Calculated properties

Fe4ScSi2 (#136)
functional: DFT-PBE
lattice parameter a: 6.868 angstrom
length of lattice vector c: 3.761 angstrom
experimental value: a = 6.947, c = 3.796 Å (ZrFe4Si2 type, X-ray diffraction)

Al2InScN4 (#10)
functional: DFT-PBE
lattice parameter a: 5.293 angstrom
b-axis lattice constant: 3.084 angstrom
length of lattice vector c: 5.370 angstrom
volumetric mass density: 5.410 g/cc
mean nearest-neighbor separation: 2.125 angstrom
lattice angle β of the conventional cell: 109.2 °

Sn3CoEr5 (#193)
functional: DFT-PBE
lattice parameter a: 9.018 angstrom
length of lattice vector c: 6.489 angstrom

NbTaLi2O6 (#38)
functional: DFT-PBE
lattice parameter a: 5.674 angstrom
b-axis lattice constant: 6.635 angstrom
length of lattice vector c: 7.633 angstrom
volumetric mass density: 4.435 g/cc
mean nearest-neighbor separation: 1.912 angstrom